First-principles data

We ran MACE-MPA-0 (machine-learned potential) on the neutral O<sub>i</sub> defect in Ir<sub>2</sub>P (Fm-3m, #225) (24-atom simulation cell, P-rich chemical potentials) and found that its formation energy is 2.45 eV. We ran LDA on the neutral Ga<sub>As</sub> defect (next to 3 Ga and 1 In) in In<sub>4</sub>Ga<sub>2</sub>P<sub>3</sub>As<sub>3</sub> (P1, #1) (24-atom cell, chemical potentials of the pure elements) (remark: doubtful: it includes the strain energy of another functional's geometry) and found that its formation energy is 1.57 eV. When the neutral v<sub>Hf</sub> defect in Hf<sub>2</sub>Ta<sub>3</sub>C<sub>5</sub> (C2/m, #12) (30-atom cell, chemical potentials of the pure elements) is calculated with PET-OMAD-S (machine-learned potential), the formation energy is 7.72 eV. When the neutral v<sub>Te</sub> defect (next to 3 Bi) in a sheet of ordered BiSbSe<sub>1.5</sub>Te<sub>1.5</sub> (20-atom cell, chemical potentials of the pure elements) is calculated with PBE, the formation energy is 1.08 eV. When the neutral v<sub>Br</sub> defect in alpha-ZrNBr (24-atom cell, chemical potentials of the pure elements) is calculated with PET-OMat-S+D3(BJ) (machine-learned potential), the formation energy is 3.27 eV. When the neutral v<sub>Cu</sub> defect in CuO (P4<sub>2</sub>/mmc, #131) (32-atom simulation cell, Cu-rich chemical potentials) is calculated with PBE (remark: doubtful), the formation energy is 1.16 eV. We ran PET-OMat-S (machine-learned potential) on the neutral v<sub>Ni</sub> defect (site 2 of 2) in KNiPS<sub>4</sub> (P4<sub>2</sub>/mnm, #136) (28-atom cell, chemical potentials of the pure elements) and found that its formation energy is 1.95 eV. We ran PBEsol on the neutral N<sub>i</sub> defect in ordered Sc<sub>0.4</sub>In<sub>0.4</sub>Ga<sub>0.2</sub>N (Cm, #8) (30-atom cell, chemical potentials of the pure elements) and found that its formation energy is 2.68 eV. When a neutral Ag-on-Zn antisite in ZnAg3 (P63/mmc) (24-atom cell, Ag-rich) is calculated with r²SCAN, the formation energy is 0.07 eV. When the neutral v<sub>F</sub> defect in RbAsF<sub>6</sub> (R-3, #148) (24-atom cell, chemical potentials of the pure elements) is calculated with PBEsol, the formation energy is 3.93 eV. When the neutral Li<sub>i</sub> defect in InAl<sub>2</sub>As<sub>3</sub> (P3m1, #156) (24-atom cell, chemical potentials of the pure elements) is calculated with MACE-MPA-0+D3(BJ) (machine-learned potential), the formation energy is -0.49 eV. We ran r²SCAN+rVV10 on a neutral Pt interstitial in 1T-PtSe2 (P-3m1) (under -1.5% of biaxial strain in the (0001) plane, 27-atom cell, Pt-rich) (remark: doubtful: it includes the strain energy of another functional's geometry) and found that its formation energy is 2.70 eV. When a neutral Mo vacancy in W2MoCrN4 (P3m1) (32-atom cell, from the pure elements) is calculated with PBE (remark: doubtful), the formation energy is 0.58 eV. When the neutral Se<sub>I</sub> defect in SbSeI (P2<sub>1</sub>/c, #14) (36-atom cell, chemical potentials of the pure elements) is calculated with PBE+D3(BJ), the formation energy is 1.61 eV. We ran PBEsol on the neutral Sb<sub>Al</sub> defect in Ga<sub>2</sub>AlAsSb<sub>2</sub> (Imm2, #44) (30-atom cell, chemical potentials of the pure elements) (remark: doubtful) and found that its formation energy is 1.53 eV. We ran MACE-MPA-0 (machine-learned potential) on the neutral v<sub>Mg</sub> defect (site 1 of 2) in ordered Mg<sub>0.6</sub>Zn<sub>0.4</sub>O (R-3m, #166) (40-atom cell, chemical potentials of the pure elements) and found that its formation energy is 5.51 eV.